According to r2SCAN, an O atom (bonded to 2 In and 1 Ga; 3.45 Å from the defect) at interstitial H (charge -1; as a hydroxyl; nearest metals Ga at 2.4 Å, In at 2.5 Å, Zn at 2.5 Å, In at 2.8 Å and In at 2.8 Å) in amorphous InGaZnO4 (cooled at 270 K/ps) (remark: such values missed their lab check; a learned potential made the glass; metals trap two of the electrons, and in HSE06 such forms are almost never as stable as charge +1; includes a lasting rearrangement of the glass; the sign means little, as η is near 1) has a nuclear quadrupole coupling constant C_Q of ¹⁷O of -3.07 MHz and an EFG asymmetry parameter η of 0.98.